Zn₁₆CrHf₇O₃₂ [C2/m] was studied in r²SCANh, where its computed electronic band gap equals 1.93 eV.